First-principles data

We ran rev-vdW-DF2 on a 2D sheet of SnGe3SSe3 (R3m) (1 ML) and found that its formation energy from the elements is -0.2 eV/atom.
When ordered RuGe0.5Si0.5(1 0 0) (P21) (9.6 Å slab) is calculated with r2SCAN, the WF is 4.6 eV.
We ran HSE06@PBE on BiGaO3(0 0 1) (C2/m) (20.7 Å slab) and found that its EA is 3.0 eV.
We ran PET-MAD-S 1.6 (machine-learned potential) on AgCuAl2 (Imm2) and found that its bulk modulus K is 98 GPa.
Measurements on NbN (phase not stated) find a work function of 3.92 eV. We ran r2SCAN on delta′-NbN(11-20) (P63/mmc) (6.0 Å slab) and found that its WF is 3.8 eV.
When Hf2S(10-10) (P63/mmc) (5.9 Å slab) is calculated with PBE, the DOS within ~0.2 eV of E_F is 1.237 states/eV per atom.
When AgP2(0 0 1) (P21/c) (10.9 Å slab) is calculated with r2SCAN+D4, the valence band maximum below the vacuum level is 5.2 eV.
We ran PET-MAD-S 1.6+D3(BJ) (machine-learned potential) on CaI2 (P-3m1) and found that its volume is 40 Å3/atom.
When SrSnP(0 0 1) (P4/nmm) (8.9 Å slab) is calculated with r2SCAN, the DOS within ~0.2 eV of E_F is 0.480 states/eV per atom.
When a sheet of CdMnBr3Cl is calculated with PBE, the EA is 4.2 eV.
We ran PW91 on YMn6Sn3SiGe2 (P-6m2) (remark: doubtful: it includes the strain energy of another functional's geometry) and found that its excess enthalpy over a mechanical mixture of P6/mmm YMn6Sn4Ge2 and P6/mmm YMn6Si4Ge2 is 34.83 meV per atom.
We ran r2SCAN on Li3Ag2(1 1 0) (P4/mmm) (6.7 Å slab) (remark: doubtful: it includes the strain energy of another functional's geometry) and found that its γ_surf is 0.7 J/m².